Simulation summary

Calculations on monoclinic Hf₃C₂O [C2/m] with r2SCAN+rVV10 yield a −ε′/ε″ (633 nm) of 1.20, a reflectance R at λ = 633 nm of 68 % and a reflectivity difference ΔR between polarisations at λ = 633 nm of 12 points.